Computed values

RPBE predicts that a Si dangling bond (backed by three Si) near the interface of HfSiO4 on Si(001) (0.5 Å into the Si from interface 2, the lower (001) face of Si against HfSiO4, total charge 0, reaction: Si-F + H2O → Si-OH + HF) (remark: one path at one site in one model; an end point may not be fully relaxed; not checked against measurements) has an E$_{IS}$ − [E(neutral passivated site) + E(H$_2$O, gas)] of 0.59 eV, an energy at the top of the reaction barrier, taking the isolated uncharged passivated site plus H$_2$O in vacuum as zero of 1.04 eV and an energy of the final state with respect to the neutral passivated site alone and a free H$_2$O molecule of 0.48 eV.